Computed values

DFT (r2SCAN) gives MoW [No. 8] a N_5d(EF) of W in states/(eV·W atom) of 0.35 and a N_4d(EF) of Mo in states/(eV·Mo atom) of 0.41. DFT (r2SCAN) predicts that InAg3Mg2La3 [No. 38] has a N_5d(EF) of La in states/(eV·La atom) of 1.47, a N_4f(EF) of La in states/(eV·La atom) of 0.15, a N_4d(EF) of Ag in states/(eV·Ag atom) of 0.057, a N_5s(EF) of In in states/(eV·In atom) of 0.046 and a N_5p(EF) of In in states/(eV·In atom) of 1.01. r2SCAN+rVV10 predicts that Cu2Bi2LaO4Te2 [No. 139] has a N_5s(EF) of Te in states/(eV·Te atom) of 0.016 and a N_5p(EF) of Te in states/(eV·Te atom) of 0.57. DFT (r2SCAN) gives In2ZnSr4 [No. 166] a N_4d(EF) of Sr in states/(eV·Sr atom) of 0.52, a N_3d(EF) of Zn in states/(eV·Zn atom) of 0.007, a N_5s(EF) of In in states/(eV·In atom) of 0.013 and a N_5p(EF) of In in states/(eV·In atom) of 1.44.